DFT results

[DFT (PBEsol)] tetragonal NiCo₂W (I-4m2, tetragonal): density of states within about 0.2 eV of the Fermi level = 1.109 states/eV per atom, mean Fermi velocity = 1.882 10⁵ m/s, spin polarisation near the Fermi level = -43.57 %, shear modulus (Hill average) = 133.9 GPa, Young's modulus (Hill average) = 347.7 GPa, elastic constant C11 = 400.4 GPa
[DFT (PBEsol)] monoclinic CuNa₂F₄ (P2₁/c, monoclinic), (010) surface plane, slab thickness = 13.8 Å: electron affinity = 4.38 eV
[MS0] Cu₃Au₂, (001) thin film, ~15 Å thick: work function = 4.93 eV
[DFT (PBEsol)] monoclinic Sc₃Y₅C₂N₂S₄ (Cm, monoclinic): volume = 16.5 Å³/atom
[vdW-DF-C09] tetragonal Co₄LaCaP₄ (P4/mmm, tetragonal), (101) surface plane, slab thickness = 10.6 Å (remark: doubtful): work function = 4.41 eV
[SevenNet-0 (machine-learned potential)] Tb2BiO2 (I4/mmm), (101) surface, 7.4 Å film: surface energy = 0.67 J/m2
[DFT (PBEsol)] SrVAlS4 (P4/nbm): shear modulus (Hill average) = 16.24 GPa, Young's modulus (Hill average) = 42.57 GPa, elastic constant C11 = 61.42 GPa, elastic constant C12 = 19.68 GPa, elastic constant C13 = 19.72 GPa, elastic constant C33 = 104.2 GPa
[DFT (PBEsol)] tetragonal AuPt₂Sc₃ (P4/mmm, tetragonal): density of states within about 0.4 eV of the Fermi level = 0.666 states/eV per atom
[HSE06 hybrid DFT] hexagonal AlLa₆Te₂ (P-62m, hexagonal), (10-10) surface plane, slab thickness = 22.4 Å: work function = 2.96 eV
[LAK] BaTeO4 (P21/c), (001) surface, 13.5 Å film: electron affinity = 2.33 eV
[SevenNet-0 (machine-learned potential)] orthorhombic CoBaSi₂ (Pmmn, orthorhombic): bulk modulus = 64 GPa
[PET-OMAD-S (machine-learned potential)] TiW3 (Fm-3m): volume = 15.5 Å³/atom